Computed values

Cd2SnO4 (space group Pbam), (010) surface, 5.0 Å film
functional: PBE+D3
electron affinity (EA): 4.73 eV

MgZn3O4 (space group P3m1), (11-20) surface, 4.9 Å film
functional: DFT (PBE)
electron affinity (EA): 3.93 eV

A-type yttrium sesquioxide(0001) slab (space group P-3m1), 11.6 Å thick
functional: DFT (PBEsol)
electron affinity (EA): 2.19 eV
lab value: Y2O3 (Ia-3): electron affinity = 1.84 eV

rock-salt CsCl (space group Fm-3m), (001) surface, 10.4 Å film
functional: r2SCAN+D3(BJ)
electron affinity (EA): 0.66 eV

alpha-gallium sesquioxide(0001) slab, 9.0 Å thick
functional: DFT (PBEsol)
electron affinity (EA): 4.07 eV
lab value: Ga2O3 (C2/m): electron affinity = 4 eV (approximate)

Bi3SbTe6 (space group Pm), two-dimensional structure, 1 ML
functional: DFT (LDA)
electron affinity (EA): 4.56 eV

gallium(III) phosphate(100) slab (space group I-4), 7.4 Å thick
functional: PBE0@PBE
electron affinity (EA): 4.47 eV

BiSbSeTe2 (space group R3m), two-dimensional structure, 1 ML
functional: RPBE+D3
electron affinity (EA): 4.31 eV

zirconium(IV) oxide, (100) thin film, thickness ≈ 9 Å
functional: WC
electron affinity (EA): 2.19 eV

ordered MoS1.5Se0.5 (space group C2/m), two-dimensional structure, 2 ML
functional: optB88-vdW
electron affinity (EA): 4.19 eV

silver(I) perrhenate(001) slab (space group I4_1/a), 11.6 Å thick
functional: BLYP
electron affinity (EA): 4.94 eV

tetragonal strontium magnesium tungstate(100) slab, 5.6 Å thick
functional: DFT (r2SCAN)
electron affinity (EA): 1.93 eV

molybdenum(IV) selenide, two-dimensional structure
functional: hybrid DFT (HSE06)
electron affinity (EA): 3.64 eV

Ba2LaNbO6(010) slab (space group C2/m), 6.1 Å thick
functional: DFT (PBE)
electron affinity (EA): 2.35 eV

ordered Ga0.6Al0.4As(100) slab (space group Imm2), 6.1 Å thick
functional: DFT (LDA)
electron affinity (EA): 4.93 eV

ordered GeTe0.75S0.25, two-dimensional structure
functional: SCAN
electron affinity (EA): 3.53 eV

hafnium(IV) oxide(100) slab (space group P4_2/nmc), 10.8 Å thick
functional: HSE06@PBE
electron affinity (EA): 1.54 eV
lab value: HfO2 (phase not stated): electron affinity = 2.7 eV

GaTeCl (space group Pnnm), two-dimensional structure, 3 ML
functional: HSE06+D3(BJ)-ATM
electron affinity (EA): 3.98 eV

wurtzite magnesium monoxide(10-10) slab (space group P6_3mc), 11.4 Å thick
functional: DFT (PBEsol)
electron affinity (EA): 2.60 eV
lab value: MgO (Fm-3m): electron affinity = 1 eV

magnesium germanium nitride(11-20) slab (space group R3m), 4.8 Å thick
functional: DFT (LDA)
electron affinity (EA): 4.73 eV

Bi2Sb4Se6Te3 (space group C2/m), two-dimensional structure, 2 ML
functional: r2SCAN+D3(BJ)
electron affinity (EA): 4.63 eV

ordered Sr0.5Ca0.5TiO3(100) slab (space group I-42m), 8.2 Å thick
functional: DFT (PBE)
electron affinity (EA): 3.64 eV

ordered Mg0.4Zn0.6Te(010) slab (space group R3m), 8.7 Å thick
functional: HSE06+D3(BJ)-ATM
electron affinity (EA): 2.93 eV

ordered W0.5Mo0.5S1.5Se0.5 (space group Cm), two-dimensional structure, 1 ML
functional: PBE+D3(BJ)
remark: doubtful
electron affinity (EA): 4.18 eV

AgCuS (space group Cmcm), (100) surface, 7.8 Å film
functional: vdW-DF-C09
electron affinity (EA): 4.02 eV

magnesium titanium trioxide(001) slab (space group C2/m), 17.8 Å thick
functional: DFT (r2SCAN)
electron affinity (EA): 5.89 eV

plumbous fluoride(001) slab (space group P4_12_12), 8.0 Å thick
functional: DFT (PBEsol)
electron affinity (EA): 2.02 eV

matlockite-type bismuth(III) oxyiodide, two-dimensional structure, 3 ML
functional: r2SCAN+D3(BJ)
electron affinity (EA): 4.69 eV

ordered Sb2S1.5Te1.5, two-dimensional structure
functional: DFT (PBE)
electron affinity (EA): 4.71 eV

rock salt lead monosulfide(001) slab, 17.7 Å thick
functional: DFT (PBEsol)
electron affinity (EA): 3.54 eV
lab value: PbS (Fm-3m): electron affinity = 4.6 eV (300 K)

MgCdTe2 (space group R3m), (11-20) surface, 4.6 Å film
functional: hybrid DFT (HSE06)
electron affinity (EA): 3.07 eV

ordered Sc0.8Al0.2N(110) slab (space group C2/m), 8.8 Å thick
functional: SCAN
electron affinity (EA): 2.32 eV